DFT results

[r²SCAN] mercury(II) sulfide (HgS) (F-43m), at the lattice parameters of HgSe: bulk modulus = 30 GPa [lab value: unstrained HgS (phase not stated): bulk modulus 68.6 GPa]
[rSCAN] Ni6BSi2 (P-62m), (0001)-plane biaxial strain: -0.5%: density of states within about 0.2 eV of the Fermi level = 0.427 states/eV per atom
[r²SCAN] Ti4CN3 (Pm-3m), external pressure of 7.5 GPa: volume = 9.4 Å³ per atom
[r²SCAN] wurtzite MgO (P63mc): energy relative to the rocksalt structure = 116.7 meV/atom
[PBE+D4] Rb2CaH2Cl2 (P4/mmm): volume = 29.9 Å³ per atom
[PET-MAD-S 1.6 (machine-learned potential)] PtGe3Se3Te (P4/mmm): formation energy = -0.05 eV per atom
[GGA-PBE] WMo (Cmme), (010)-plane biaxial strain: -2%: density of states within about 0.2 eV of the Fermi level = 0.555 states/eV per atom, mean Fermi velocity = 7.184 10⁵ m/s, energy relative to the unstrained cell = 19.82 meV/atom, mean in-plane stress, positive in tension = -10.47 GPa
[r²SCAN] NbWO5 (I4mm), at 6 GPa: density of states within about 0.2 eV of the Fermi level = 0.258 states/eV per atom